compound  symmetry  theory  result
CsAuPSeS₂  C2/m, No. 12  r2SCAN+rVV10  hole effective mass at 19° from the a axis 0.75 m0; hole eff. mass (b direction) 1.3 m0; hole effective mass at 19 degrees from the direction perpendicular to the ab plane 2.7 m0
Ca2NiTe4O10Cl2  P-1  r2SCAN+U  hole effective mass at 3° from the a axis 2.2 m0; hole effective mass at 7 degrees from the direction perpendicular to the ab plane 26 m0; hole effective mass at 12° from the normal to the ac plane 35 m0
FrGdTe₂  R3̄m, No. 166  r2SCAN+rVV10  in-plane (ab) hole effective mass 0.46 m0; effective mass of holes in the c direction 3.9 m0
Rb2PbCr2O8  R-3m  r²SCAN  in-plane (ab) hole effective mass 5.0 m0; effective mass of holes in the c direction 13 m0
YIn3S6  P21/m  r²SCAN  hole eff. mass (b direction) 0.98 m0; effective hole mass along a direction tilted 9° from the c axis 1.1 m0; effective mass of holes at 9° to the bc-plane normal 6.8 m0
BaZnGeO₄  P6₃, No. 173  r²SCAN  in-plane (ab) hole effective mass 13 m0; effective mass of holes in the c direction 5.7 m0
AcNbVO6  C2  r2SCAN+U  effective mass of holes in the [101̄] direction 3.4 m0
TlPbI₂Br  Cmcm, No. 63  r2SCAN+rVV10  hole eff. mass (a direction) 0.71 m0; hole eff. mass (b direction) 0.74 m0; effective mass of holes in the c direction 0.77 m0
C₆H₃KN₈O₉  P1̄, No. 2  r2SCAN+rVV10  hole eff. mass (a direction) 3.1 m0
BiCuO₃  Pnma, No. 62  r²SCAN  hole eff. mass (b direction) 2.9 m0; effective mass of holes in the c direction 3.1 m0; hole eff. mass (a direction) 3.4 m0
Rb₂LiBaCl₅  Cmc2₁, No. 36  r2SCAN+rVV10  hole eff. mass (b direction) 1.5 m0; hole eff. mass (a direction) 6.5 m0; effective mass of holes in the c direction 7.3 m0
RbHgSbSe₃  P2₁/c, No. 14  r2SCAN+rVV10  effective hole mass along a direction tilted 3° from the c axis 0.61 m0; hole eff. mass (b direction) 0.94 m0; effective mass of holes at 3° to the bc-plane normal 1.1 m0
NaScPo₂  R3̄m, No. 166  r2SCAN+rVV10  in-plane (ab) hole effective mass 0.24 m0; effective mass of holes in the c direction 2.6 m0
LiLuMnO₃  Cmcm, No. 63  r2SCAN+U  hole eff. mass (a direction) 5.6 m0; effective mass of holes in the c direction 9.6 m0; hole eff. mass (b direction) 32 m0
C₄H₄AgF₄N₂NbO  Cmce, No. 64  r2SCAN+rVV10  hole eff. mass (a direction) 1.2 m0; hole eff. mass (b direction) 2.9 m0; effective mass of holes in the c direction 3.0 m0
tetragonal inverse spinel Zn₂GeO₄  -  r²SCAN  in-plane (ab) hole effective mass 1.5 m0
Cu₂ZrTeSeS  C2/m, No. 12  r²SCAN  hole eff. mass (b direction) 0.12 m0; effective hole mass along a direction tilted 5° from the c axis 0.59 m0; effective mass of holes at 5° to the bc-plane normal 3.1 m0
Na₂GaTiCl₆  P1, No. 1  r2SCAN+U+rVV10  effective mass of holes at 23° to the bc-plane normal 1.4 m0; effective mass of holes at an angle of 5° to [11̄1̄] 2.2 m0; effective mass of holes at an angle of 17° to [011̄] 5.6 m0
C₁₅H₁₆N₂O  Cc, No. 9  r2SCAN+rVV10  effective hole mass along a direction tilted 7° from the c axis 1.2 m0; effective mass of holes at 7° to the bc-plane normal 6.0 m0
C₃H₉Li₂NO₇S  P1̄, No. 2  r2SCAN+rVV10  hole effective mass at 7° from the a axis 22 m0
Pr3MoO7  P212121  r2SCAN+U  hole eff. mass (b direction) 3.0 m0; hole eff. mass (a direction) 16 m0
RaCuSi₂O₆  I4/mmm, No. 139  r²SCAN  in-plane (ab) hole effective mass 12 m0
Sr(H2S)(SH)2  Pmc21  r2SCAN+rVV10  hole eff. mass (a direction) 2.6 m0; effective mass of holes in the c direction 11 m0; hole eff. mass (b direction) 12 m0
NiP2O6  C2/c  r2SCAN+U  effective hole mass along a direction tilted 8° from the c axis 7.4 m0; hole eff. mass (b direction) 8.6 m0; effective mass of holes at 8° to the bc-plane normal 14 m0
Cu₂CoSiS₄  Pmn2₁, No. 31  r²SCAN  hole eff. mass (a direction) 0.57 m0; effective mass of holes in the c direction 2.1 m0; hole eff. mass (b direction) 7.9 m0
Sr₂Cu₃O₄Br₂  I4/mmm, No. 139  r²SCAN  in-plane (ab) hole effective mass 0.94 m0
C₈H₈Cl₂CoN₂S₂  C2/c, No. 15  r2SCAN+rVV10  effective mass of holes at 7° to the bc-plane normal 1.2 m0; effective hole mass along a direction tilted 7° from the c axis 12 m0; hole eff. mass (b direction) 19 m0
Zn₂InGaO₅  P6₃/mmc, No. 194  r²SCAN  in-plane (ab) hole effective mass 2.0 m0; effective mass of holes in the c direction 37 m0
KCoZnH₆  P312, No. 149  r²SCAN  in-plane (ab) hole effective mass 4.5 m0; effective mass of holes in the c direction 19 m0
CsAgSrBr4  P21/m  r2SCAN+rVV10  hole eff. mass (b direction) 0.57 m0; effective mass of holes at 3° to the bc-plane normal 8.0 m0; effective hole mass along a direction tilted 3° from the c axis 24 m0
CuCdRhF6  P42nm  r²SCAN  in-plane (ab) hole effective mass 23 m0; effective mass of holes in the c direction 37 m0
RbKAu2F8  I-4  r²SCAN  in-plane (ab) hole effective mass 22 m0; effective mass of holes in the c direction 41 m0